a-SiO₂ (4.1 OH/nm²), reaction O-H* + HfCp(NMe2)3 → O-Hf(C5H5)(NMe2)2* + HNMe2 (HfCp(NMe2)3 = (cyclopentadienyl)tris(dimethylamido)hafnium) at a full inhibitor layer of 1,2,4-triazole (bound by triazole + OH* → C2H2N3* + H2O; 3.4 per nm²), 1.45 nm² slab cell, gas phase at 10 Pa; transition-state theory on rev-vdW-DF2//r2SCAN+rVV10 (remark: not checked against measurements; a spectator ligand has slipped on or left its metal; from a constrained structure, not a true saddle; one patch of a glass that a learned potential made; the slab has a lower form; with estimated vibrations); log10 of the net rate per site in s⁻¹ at 150 °C, ignoring competing reactions: -17.9; log10 of the net rate per site in s⁻¹ at 250 °C, ignoring competing reactions: -15.4; log10 of the net rate per site in s⁻¹ at 350 °C, ignoring competing reactions: -13.8